Calculated properties

YGa3 (P63/mmc) by DFT-r2SCAN → bulk modulus 78 GPa
rhodarsenide (Rh₂As) by DFT-PBEsol → modulus of elasticity in shear 50 GPa, E 140 GPa
Cd₁₆FeSi₁₅N₃₂ (P1, triclinic) by DFT-r2SCAN (remark: the magnetic order is undecided) → site magnetic moment (max.) 3.00 Bohr magnetons, saturation magnetization 0.06 T, energetic preference for ferromagnetism over the lowest-lying alternative ordering 1 meV per magnetic atom
YCu4Al (Cmmm) by RPA on RPBE's orbitals, for r²SCAN's lowest face → surface formation energy calculated within the random-phase approximation (RPA) 1.64 J m-2
FeAsTe (P2₁/c, monoclinic) by r²SCAN+rVV10 → static relative permittivity ε_r screening a point charge 30.4
beta-SrSi₂(112) (I4₁/amd, tetragonal) by the study of adsorption in BEEF-vdW (on RPBE's structures) → standard deviation of the hydrogen adsorption energy over the BEEF-vdW ensemble 0.07 eV, BEEF-vdW ensemble spread in ΔE_ads(CO) 0.15 eV, σ_BEEF-vdW(ΔE_ads(H) − ΔE_ads(CO)) 0.11 eV
Cd3Pd(H2PO3)8·4H2O (P1) by r²SCAN+rVV10 (remark: the magnetic order is undecided) → site magnetic moment (max.) 1.40 Bohr magnetons, saturation magnetization 0.04 T, energetic preference for ferromagnetism over the lowest-lying alternative ordering 0.0 meV per magnetic atom
rock-salt ZrC by DFT-r2SCAN → net magnetic moment μ 0.00 μB/atom
LuIn31Se32S16 (Cm) by HSEsol → net magnetic moment μ 0.00 μB/atom
KLiMgSe2 (I-4m2), neutral Se vacancy by DFT-HSE06 → net moment change per monovacancy (ΔM_vac) 0.00 Bohr magnetons
Li5RhZn2 (Pbam) by DFT-r2SCAN → volume per atom 14.7 A^3/atom
ScAl₂Ge₂ (P3̄m1, trigonal) by DFT-r2SCAN → formation energy -0.38 eV atom⁻¹
InGaS3 (Cmc21) by DFT-r2SCAN → net magnetic moment μ 0.00 μB/atom
Ag₂MgSnSe₄ (I4̄, tetragonal) by DFT-r2SCAN → net magnetic moment μ 0.00 μB/atom
Sr2Cu3O5 (Cmmm), element: Cu by PBEsol+U+V (U and V by linear response) → largest atomic magnetic moment from PBEsol+U+V 0.63 Bohr magnetons
Sr₂V₃O₉(201̄) (Cc, monoclinic) by DFT-r2SCAN (remark: may be polar) → surface energy γ 0.73 J m-2
SrTaRh₂(001) (P4/mmm, tetragonal) by DFT-r2SCAN → surface energy γ 0.47 J m-2
Ca7Sc16RhSe32 (C2/m) by DFT-r2SCAN → formation energy -1.96 eV atom⁻¹
MgHgCd₂S₄ (I4̄2m, tetragonal) by r²SCAN+rVV10 → modulus of elasticity in shear 16 GPa, E 45 GPa
BaRh₆Si₄ (P6̄m2, hexagonal) by DFT-r2SCAN → volume per atom 15.1 A^3/atom
chalcopyrite ZnSnP2 (I-42d), (211) surface by r²SCAN+rVV10 → surface energy γ 0.99 J m-2
La₂₇Ir₁₇Si(011̄) (P1, triclinic) by DFT-r2SCAN → surface energy γ 0.78 J m-2
sulvanite-type Cu3TaSe4 (P-43m), (100) surface by the study of adsorption in HSE06+D4 (starting from r²SCAN+rVV10's structures) → HSE06+D4 adsorption energy of hydrogen 0.90 eV
CaCu2SnSe4 (I-4) by derived from HSE06, and from the study of doping limits (r²SCAN, against HSE06's band edges) → energy difference between the n-type and p-type doping limits -0.75 eV
ScTa₃N₄ (Pm3̄m, cubic) by DFT-r2SCAN → volume per atom 10.7 A^3/atom
ZnBeSi₂N₄ (Pc, monoclinic) by optB86b-vdW → formation energy -1.12 eV atom⁻¹
CuIn₂PSe₂ (I4̄m2, tetragonal) by DFT-r2SCAN → volume per atom 25.0 A^3/atom
LiCu₂PS₄ (I4̄2m, tetragonal) by DFT-HSE06 → calculated energy gap 2.86 eV
SrIn (Cmcm) by DFT-r2SCAN → net magnetic moment μ 0.00 μB/atom
Ag₂GaAlO₄ (P2/m, monoclinic) by DFT-r2SCAN → bulk modulus 167 GPa
As₈Se₃ (R3̄m, rhombohedral) by r²SCAN+D4 → net magnetic moment μ 0.00 μB/atom
α-KHF2 (I4/mcm) by DD-r²SCANH → minimum direct energy gap less the fundamental gap with the dielectric-dependent hybrid DD-r²SCANH 0.00 eV